Simulation summary

At the r2SCAN level, P on C's site with added H near the interface of SiO2 on 4H-SiC(11-20) (2.1 Å into the 4H-SiC from interface 1) (remark: one site in one model; this method missed its lab check) shows a bond length C-H (q = 0) of 1.083 Å, a harmonic C-H stretch wavenumber, charge state 0 of 3092 cm-1, an anharmonically corrected C-H stretching frequency, q = 0 of 2960 cm-1, a harmonic C-D stretch wavenumber at charge state 0 of 2270 cm-1 and an anharmonic C-D LVM wavenumber, q = 0 of 2199 cm-1. According to RPBE, Cu substituting for Ni at the coincidence interface of NiAl(110) with Ru(0001) (one solute atom per 0.93 nm², matched at 8:15 surface cells, rotated by 30°, Ru strained by -0.2% and -2.2%) (remark: not checked against measurements; an idealized interface, with no sites tried inside the Ru) has an energy of the solute at its most stable segregation site minus that on a substitutional site in bulk NiAl of -0.35 eV. At the LAK on r2SCAN geometries level, an O atom (bonded to 1 In and 3 Zn at 1.93 to 2.16 Å) (the lower in coupling of 2 such) in amorphous In-Ga-Zn oxide (In:Ga:Zn = 5:1:6) (defect-free, quenched sample 6) (remark: such values missed their lab check; a learned potential made the glass) shows a ¹⁷O NMR quadrupolar coupling parameter C_Q of 1.50 MHz. At the HSE06 level, a Si vacancy near the Al2O3/4H-SiC(0001) interface (interface 1: Al2O3 on the (0001) Si-polar face of 4H-SiC, site 3.3 Å into the 4H-SiC, 4 C neighbours) (remark: one site in one model; the defect moves or rebonds away from this site; this method missed its lab check) shows a C-13 isotropic hyperfine constant (A_iso) on the maximum-spin atom, charge state +1 of 123.2 MHz. At the LAK on r2SCAN geometries level, a Ga atom (bonded to 4 O; to 5 O without the defect; 2.58 Å from the defect) at an O vacancy (charge 0; the missing O was bonded to 1 In and 2 Ga; nearest metals Ga at 1.2 Å, In at 2.2 Å, Ga at 2.6 Å, Ga at 2.8 Å and Ga at 3.5 Å) in amorphous In-Ga-O with In:Ga = 1:2 (remark: such values missed their lab check; a learned potential made the glass) shows a ⁷¹Ga quadrupolar coupling constant C_Q of 28.9 MHz. According to r2SCAN, a Ga atom (bonded to 4 O; 3.97 Å from the defect) at an O vacancy (charge +2; the missing O was bonded to 2 Ga and 1 Zn; nearest metals Zn at 2.0 Å, Ga at 2.4 Å, Ga at 3.0 Å, Zn at 3.5 Å and In at 3.6 Å) in In-Ga-Zn oxide (amorphous, 1:4:1 metal atomic ratio) (remark: not checked against measurements; a learned potential made the glass; without the cell's charged background, about 0.2 eV higher per unit of positive charge; with the core hole its sign may differ) has an initial-state Ga 1s core-level shift (CLS) from the mean Ga binding energy in the defect-free film of 0.37 eV and a Ga 1s BE shift (initial state only, same atom, defective minus pristine) of 0.05 eV. At the PBEsol on rescaled r2SCAN geometries level, a free-standing 1.21 nm thick (010) film of PdSi (Pnma) (7 atomic layers, 300 K, current along [100]) (remark: not checked against measurements) shows a width-normalised ballistic conductance for a chemical potential shift of -0.2 eV of 6.93 G₀/nm, a width-normalised ballistic conductance for a chemical potential shift of -0.1 eV of 8.32 G₀/nm, a width-normalised ballistic conductance for a chemical potential shift of +0.1 eV of 8.00 G₀/nm and a width-normalised ballistic conductance for a chemical potential shift of +0.2 eV of 7.92 G₀/nm. According to HSE06, As_{Sb} in stibnite Sb2S3 (at the 4c position, 5 × S at ⟨d⟩ = 2.70 Å) (remark: this charge state isn't settled) has a d_min(As–S), q = +2 of 2.23 Å, a magnitude of the As displacement from its lattice site for defect charge +2 of 0.42 Å, a d_min(As–S), q = 0 of 2.24 Å, a magnitude of the As displacement from its lattice site for defect charge 0 of 0.30 Å, a d_min(As–S), q = -2 of 2.26 Å and a magnitude of the As displacement from its lattice site for defect charge -2 of 0.81 Å. At the PBEsol level, a Ga monomer on W(100) (remark: the same calculation in r2SCAN+rVV10 missed its lab check on barriers) shows a hopping diffusion barrier E_hop along the lowest-barrier direction of 1.270 eV, an activation energy for adatom hopping in the second easiest direction of 1.560 eV and an activation energy for adatom exchange with a surface atom of 1.864 eV. At the transition-state theory on PBEsol level, one adsorbed V atom on an Ru(10-10) substrate (remark: the same calculation in r2SCAN+rVV10 missed its lab check on barriers) shows a hopping rate per path in the second easiest direction at 25 °C of 0.0028 s⁻¹, a hopping rate per path in the second easiest direction at 100 °C of 2.6 s⁻¹, a hopping rate per path in the second easiest direction at 250 °C of 6500 s⁻¹ and a hopping rate per path in the second easiest direction at 400 °C of 490000 s⁻¹. At the rev-vdW-DF2 with HSE06 band edges level, Ta on Zn's site in MgZn7Se8 (F-43m) (an ordered alloy, on the 4b site with 4 Se neighbours at a mean 2.47 Å, with the pure elements as reservoirs) (remark: not checked against measurements) shows a ΔHf (EF = E_VBM + Eg/2) of 2.57 eV and a q minimizing the formation energy E_f(q) at EF = Eg/2 above the VBM of 1 e. According to rev-vdW-DF2//r2SCAN+rVV10, the reaction O(surface) + 2 HBr(g) → 2 Br(surface) + H2O(g) on previously adsorbate-free (110) face of rutile-structure SnO2 in which 2 bromine atoms take the place of each of 4.7 oxygen atoms per nm² (lateral cell area of 1.29 nm²) (remark: not checked against measurements; sensitive to the slab's thickness) has a mean ΔE_rxn from zero up to this coverage of -1.37 eV and a mean reaction energy between 3.1 nm⁻² and this coverage of -0.28 eV. At the HSE06 level, Au_{Hf} in zircon-type HfSiO4 (remark: a charge may not be stable; the carriers may be the host's own) shows a most positive stable charge of 3 e. According to ωB97X-D3(BJ), TiBr3F + HF → TiBr2F2 + HBr (gas-phase protonolysis) has a d(H–Br) of the new bond in the second product of 1.42 Å and a Mayer bond order of the second product's new hydrogen–bromine bond of 0.99. According to DD-r2SCAN, H_{i}–Ta_{Hf} in ZrHfO4 (Pc) (net spin moment: 1 μB for charge -1, 0 μB for charge -2, metastable defect configuration for charge -2) (remark: a lower electronic state was found; such values missed their lab check) has a Franck–Condon relaxation energy in charge state -1 after a vertical transition from charge state -2 of 1.32 eV, a Huang–Rhys factor for lattice relaxation after the charge-state change -2 → -1, evaluated in charge state -1 of 57, an effective phonon energy ħΩ in charge state -1, along the -1/-2 configuration coordinate of 19 meV, a Franck–Condon relaxation energy in charge state -2 after a vertical transition from charge state -1 of 1.13 eV, a Huang–Rhys factor for lattice relaxation after the charge-state change -1 → -2, evaluated in charge state -2 of 41 and an effective phonon energy ħΩ in charge state -2, along the -1/-2 configuration coordinate of 22 meV. According to rev-vdW-DF2, HCOOH adsorbed on a (111) rhodium surface already carrying 1.9 ethylcyclopentadienyl ligands per square nanometer (simulation cell of 1.57 nm² in the surface plane) has a shortest O–Rh bond length between adsorbate and surface of 2.23 Å, a longest oxygen-carbon bond length in the adsorbate of 1.31 Å, a r(C–H) within the adsorbate of 1.11 Å and a r(O–H) within the adsorbate of 1.05 Å. According to r2SCAN+rVV10, the etch step (*Si)GeH2Cl + H2O(g) → *SiH + GeH2Cl(OH)(g) (H2O breaking the last Ge-Si back bond) on Si(111) surface with each topmost Si atom bonded to one H atom (periodic slab with a lateral area of 1.15 nm²) has a bond length d_Si–H in the product for the bond formed in the reaction of 1.50 Å. At the r2SCAN ΔSCF on r2SCAN+rVV10 geometries level, an O atom (in C4H10AlO; bonded to C and Al; accepting an H bond from N) of the adsorbed product of the step N-H* + AlMe2(OiPr) → N-AlMe(OiPr)* + CH4 on α-cristobalite SiO2(101) with 4.9 NH2 per nm² (coverage 0.61 per nm²) (remark: its lab check passed, but had no case like this; one of several forms of this termination; the surface is metastable, as it has a lower form; the product may have lower forms) shows an O 1s core-level binding energy (CLBE, from the surface's pre-adsorption vacuum level, aligned to one measured peak) of 535.05 eV, a binding energy offset of the oxygen 1s photoemission peak from the substrate's own peak of -1.30 eV, an O 1s core-level shift excluding final-state screening, relative to the same line of the substrate of -1.10 eV and an O 1s core-level shift from the substrate line (final-state part only) of -0.20 eV. According to r2SCAN, an In atom (bonded to 6 O; 3.83 Å from the defect) (the higher in coupling of 2 such) at an O vacancy holding one H (charge +1; as H on metal; the missing O was bonded to 2 In and 1 Zn; nearest metals Zn at 1.9 Å, In at 2.2 Å, In at 2.6 Å, Zn at 2.7 Å and In at 3.3 Å) in amorphous In-Zn-O with In:Zn = 5:1 (remark: such values missed their lab check, which had only other elements; a learned potential made the glass; includes a lasting rearrangement of the glass) has a ¹¹⁵In quadrupolar coupling constant C_Q of 259 MHz and a quadrupole asymmetry parameter η of 0.34. At the r2SCAN-D4/SMD//B3LYP-D4 level, the aqueous oxidation of the Si-H bond of Si(OSiH3)(SiH3)2-H (a cluster model of silicon's native oxide) by peracetic acid with HF (3 extra explicit H2O, preassociated etchant at 1 mol/L, multistep oxidation) (remark: this method missed its lab check) shows a Gibbs free energy of the reactant complex relative to the separated reactants at 25 °C of 28.7 kJ/mol, a first transition-state Gibbs energy referenced to infinitely separated reactants (silicon–oxygen bond formation and 3 hydrogen transfers, 25 °C) of 68.3 kJ/mol, a G(adduct intermediate) − G(separated reactants) at 25 °C of 62.4 kJ/mol, a G(TS2) − G(separated reactants), H–O forming, Si–H breaking, O–O breaking, 3 H transfers, 25 °C of 66.2 kJ/mol and a Gibbs free energy of the product complex relative to the separated reactants at 25 °C of -416.8 kJ/mol. According to r2SCAN on HSE06 geometries, Ca on Ga's site next to a vacancy of O in beta-Ga2O3 (C2/m) (charge 0, spin 1/2, on the O site with 3 Ga at a mean 1.91 Å and the Ga site with 6 O at a mean 2.00 Å, about C1 symmetry, nucleus: O with 3 Ga at 1.83 to 1.96 Å, 3.26 Å from the atom with the most spin) (remark: this charge is never the stable one) has a ¹⁷O CQ of 4.71 MHz and a site spin magnetisation (Voronoi-cell integration) of 0.024 electrons. According to one-shot HSE06 on r2SCAN+rVV10 orbitals and geometries, a freestanding Hf0.5Zr0.5O2 membrane with (101) faces and 6 cation layers, derived from the tetragonal P42/nmc polymorph (indexed on a 3.6 × 3.6 × 5.2 Å cell, Hf and Zr in alternate planes, bare, doped with 1 La for Hf and 1 F for O per 45 Å² cell, dopants in the second cation layer) (remark: not checked against measurements; includes a move of the F to the surface; the k-mesh can miss a band edge) has a dopant-side surface ionization potential of 7.72 eV, an IP (far surface) of 7.89 eV, an EA (surface nearest the dopants) of 2.24 eV, a far-side electron affinity of 2.41 eV and a calculated band-gap energy (counting any surface states) of 5.48 eV. According to PBEsol ΔSCF on HSE06 geometries, a Ge atom (bonded to 1 Si at 2.40 Å and 2 Ge at 2.52 to 2.54 Å; 0.0 Å from the defect's centre; 0.3 Å into the Si0.25Ge0.75 from the interface) at a Ge dangling bond (backed by two Ge and one Si) (charge -1; 0.3 Å into the Si0.25Ge0.75 from the interface) in a stack of SiO2 on relaxed Si0.25Ge0.75(001) (remark: atoms' shifts narrowly missed their lab check; one small model of the interface; the alloy is an ordered stand-in) has a Ge 2p BE shift vs. the same atom without the defect of -1.21 eV, a Ge 2p initial-state shift referenced to the same atom without the defect of -1.12 eV and a Ge 2p chemical shift due to final-state effects, relative to the same atom in the defect-free system of -0.09 eV. At the ωB97M-V//r2SCAN+rVV10 level, the reaction Hf(SCH3)3* + Cl* → Hf vacancy + HfCl(SCH3)3(g) at a top Hf atom (originally bonded to 4 O and 3 Cl) on Cl-terminated (-111) surface of monoclinic HfO2 with 9.2 Cl atoms per nm² (lateral cell area of 1.31 nm²) (remark: not checked against measurements; includes the strain of a crowded layer; may include a rearrangement of the surface) shows an etch product desorption energy of 3.11 eV.